First-principles data

| formula | space group | system | theory | remark | result |
|---|---|---|---|---|---|
| ilmenite nickel titanium trioxide | - | P_Ti, site fraction 1/8 | r2SCAN meta-GGA | not the ground state | substitutional energy 5.40 eV |
| CoSb2-type rhodium diphosphide | - | - | DFT-LDA | - | strong-absorption onset (α = 10 μm⁻¹) 1.313 eV; reflectance R at λ = 589 nm 48.38 %; n at 589 nm 5.158; extinction coefficient k at 589 nm 1.431; n at 193 nm 1.780; extinction coefficient k at 193 nm 2.334 |
| trigonal Zn2TlCsSb2 | No. 164 | neutral Va_Zn, 24-atom supercell | DD-r2SCANH | doubtful | theoretical widest gap in the density of states around EF 0.487 eV; theoretical E_gap (HOMO-LUMO) 0.000 eV; net spin magnetic moment per cell 0.500 μ_B; largest atomic spin magnetic moment 0.189 μ_B |
| Sc3IrRh2Sn3 | P-62m | - | r2SCAN+SOC | - | near-Fermi-level density of states (DOS, window half-width ≈ 0.2 eV) 0.611 states/eV per atom |
| Y5ScSiSe3S2 | Cm | - | PET-MAD-S 1.6 (machine-learned potential) | - | Debye temperature (elastic) 347.8 K |
| cubic VHf3C4 | No. 221 | Y_Hf, site fraction 1/12 | r2SCAN meta-GGA | - | near-Fermi-level density of states (DOS, window half-width ≈ 0.4 eV) 0.313 states/eV per atom |
| orthorhombic In3AlMo2Sc | No. 42 | - | MACE-MPA-0 (machine-learned potential) | - | volume per atom 19.3 Å^3/atom |
| Pb3SeTe2 | Pmmn | - | PET-OMat-S (machine-learned potential) | - | volume per atom 33.6 Å^3/atom |